Compound	Symmetry	Method	Remark	Density of states at the Fermi level [states/eV per atom]
Bi2SbS3	P-3m1	PBE+D3(BJ)	doubtful	0.524